Computed values

Compound; Case; Method; Remark; Result
α-cristobalite SiO2(101) with 4.9 Q3 silanols (single Si-OH) per nm²; "reaction O-Mn(iPr-amd)* + H2O → O-Mn(OH)* + HiPr-amd (co-reactant's ligand exchange; following O-H* + Mn(iPr-amd)2 → O-Mn(iPr-amd)* + HiPr-amd; the grafted Mn is bonded to one O and one OH of the surface; iPr-amd = N,N'-diisopropylacetamidinato), lateral cell area of 1.63 nm²"; r²SCAN+rVV10; -; "ZPE correction to the adsorption energy of the unreacted adsorbed state 0.12 eV; zero-point vibrational energy (ZPVE) correction to the reaction energy between separated reactants and separated products 0.11 eV"
hydroxylated monoclinic HfO2(-111) with terminal and bridging OH densities of 2.3 and 2.3 nm⁻² respectively; "band of the twist of CH2 bonded to C and Si (mixed with the rock of CH3 bonded to C; the higher in wavenumber of 2 such; one mode per cell) at the reacting site after the step O-H* + Si(nPr)Cl3 → O-Si(nPr)Cl2* + HCl, A_cell = 1.3 nm²"; rev-vdW-DF2; "such values missed their lab check in r2SCAN+rVV10; the product may have lower forms"; band position (harmonic approximation) 1201 1/cm
β-Si3N4; vanadium on the Si site, charge -2, spin 3/2, about Cs symmetry, nucleus: V with 4 N at 1.98 to 2.00 Å, part of the defect and with the most spin; r²SCAN on HSE06 geometries; not checked against measurements; CQ(⁵¹V) 8.09 MHz
loss of one Cl atom from adsorbed MoOCl3 to the Mo(110) surface, leaving MoOCl2* and Cl*, at a hydrogen precoverage of 10.7 atoms per nm²; lateral cell area: 1.12 nm²; harmonic transition-state theory on rev-vdW-DF2; "this method missed its lab check on clean surfaces' barriers; it may split as it lands; the barrier may be too low, as DFT didn't follow the whole path; may be too fast, as any rise to the separated fragments isn't counted"; "base-10 logarithm of the forward reaction rate constant in s⁻¹ at 200 °C 10.0; base-10 logarithm of the forward reaction rate constant in s⁻¹ at 300 °C 10.6; base-10 logarithm of the forward reaction rate constant in s⁻¹ at 400 °C 10.9"